First-principles data

crystal, space group, functional, formation energy [eV per atom]
HfVInC, No. 186, DFT (r2SCAN), -0.6
CsNpBr6, No. 163, r2SCAN+U, -1.5
V2MoPt, No. 123, DFT (r2SCAN), -0.3
CaY2GaO, No. 123, DFT (r2SCAN), -1.5
InSn3Te4, No. 123, r2SCAN+rVV10, -0.3
CaAgAs, No. 62, DFT (r2SCAN), -0.9
NaCu(IO3)3, No. 2, DFT (r2SCAN), -0.6
CsAlS3, No. 9, r2SCAN+rVV10, -1.2
RbLaPdO3, No. 12, DFT (r2SCAN), -2.2
NbV2Ga, No. 123, DFT (r2SCAN), -0.2
Y2Zr2O5Se2, No. 139, DFT (r2SCAN), -3.3
La8GeSe7, No. 225, r2SCAN+rVV10, -2.2